First-principles data

| Crystal | Space group | Case | Functional | Remark | Top optical phonon [cm-1] | experiment |
|---|---|---|---|---|---|---|
| CdInPSe | R3m | - | PBEsol | without LO-TO splitting | 302 | - |
| L12 TiNi3 | Pm-3m | - | LDA | without LO-TO splitting | 299 | - |
| MgCdZn3S5 | R3m | -2% uniaxial strain along [1-100] | PBEsol | without LO-TO splitting | 392 | - |
| Ta₂PtPd | Cmmm | - | optB88-vdW | without LO-TO splitting | 199 | - |
| NbW | Fd-3m | - | HSE06 | without LO-TO splitting | 258 | - |
| Ti₂TaW₅ | C2/m | biaxially strained by +4.5% in the (001) plane | HSE06 | without LO-TO splitting | 304 | - |
| InSiS₃ | P3̄1m | - | r²SCAN+D3(BJ) | without LO-TO splitting | 592 | - |
| MoNi₂Si₂ | P4/mbm | - | PET-OMat-S (machine-learned potential) | without LO-TO splitting | 412 | - |
| ordered CdS₀.₅Se₀.₂₅Te₀.₂₅ | R3m | - | r2SCAN | without LO-TO splitting | 287 | - |
| AgCu₂AlS₄ | I4̄2m | - | PBEsol | without LO-TO splitting | 440 | - |
| CaNiC₂ | Amm2 | - | MACE-MPA-0 (machine-learned potential) | without LO-TO splitting | 1510 | - |
| Al₄NAs₂P | I4̄ | - | r2SCAN | without LO-TO splitting | 583 | - |
| V₃Ni₂ | I4/mmm | - | MEAM (force field) | without LO-TO splitting | 392 | - |
| Sc₂Ru₂Al | Immm | - | MACE-MPA-0 (machine-learned potential) | without LO-TO splitting | 353 | - |
| Hf₂SnS₂Se₄ | P3m1 | - | r²SCAN+D3(BJ) | without LO-TO splitting | 331 | - |
| Rb₂AsI₅ | I4mm | - | LDA | without LO-TO splitting | 235 | - |
| cotunnite HfO₂ | Pnma | ε_[010] = -3%, uniaxial | PBEsol | without LO-TO splitting | 700 | unstrained HfO2 (monoclinic, P21/c): highest zone-centre phonon 774 cm⁻¹ (highest Raman-active mode, Raman spectroscopy) |
| InGa₂S₂ | R3m | - | PET-OMat-S (machine-learned potential) | without LO-TO splitting | 236 | - |
| AuGeAs₂ | C2/m | at a pressure of 5 GPa | BLYP | without LO-TO splitting | 247 | - |
| In2Ga3N4Sb | R3m | - | PET-MAD-S 1.6 (machine-learned potential) | without LO-TO splitting | 703 | - |
| Cs₂TlInBr₄ | P2/m | - | PBEsol | without LO-TO splitting | 90 | - |
| B2 PdIn | - | biaxially strained by -1% in the (111) plane | PET-MAD-S 1.6 (machine-learned potential) | without LO-TO splitting | 143 | - |
| MgScTiCSn | Pmmm | ε_[010] = +2.25%, uniaxial | HSE03 | without LO-TO splitting | 590 | - |
| Sr₂PtH₄ | I4/mmm | biaxially strained by -2% in the (001) plane | r2SCAN | without LO-TO splitting | 2061 | - |